Simulation summary

CrSi (space group P213), (001) surface, 4.6 Å film
functional: PBE
remark: doubtful
mean nearest-neighbour distance: 2.262 angstrom
film thickness (nucleus to nucleus): 2.751 angstrom
shortest interatomic distance d_min: 2.174 angstrom

ordered Cd₀.₅Hg₀.₅Te (space group P3m1, No. 156), (112̄0)-oriented surface, 4.6 Å thick film
functional: PBEsol
calculated energy gap: 1.9 eV